RhIr2V3O12 (Imm2), temperature: 300, grain: 50, mass of: Rh, mass: 192.2 by Boltzmann equation in r2SCAN+U, with Rh's mass set to 192.2 -> mean width of the phonons, as a share of their frequency, at 300 K by the Boltzmann equation in r2SCAN+U, with one element's mass changed 0.73 %, share of the heat-carrying phonons' scattering that is by four-phonon collisions at 300 K by the Boltzmann equation in r2SCAN+U, with one element's mass changed 3.3 %, free path beyond which half of the heat is carried at 300 K by the Boltzmann equation in r2SCAN+U, with one element's mass changed 220.4 nm
Ba2FeWO6 (I4/mmm), temperature: 300, mass of: Ba, mass: 226.0 by Boltzmann equation in r2SCAN+U, with Ba's mass set to 226 -> mean width of the phonons, as a share of their frequency, at 300 K by the Boltzmann equation in r2SCAN+U, with one element's mass changed 2.22 %, share of the lattice thermal conductivity that is tunnelling between modes at 300 K by the Boltzmann equation in r2SCAN+U, with one element's mass changed 6.42 %, share of the heat-carrying phonons' scattering that is by four-phonon collisions at 300 K by the Boltzmann equation in r2SCAN+U, with one element's mass changed 5.6 %, free path beyond which half of the heat is carried at 300 K by the Boltzmann equation in r2SCAN+U, with one element's mass changed 18.7 nm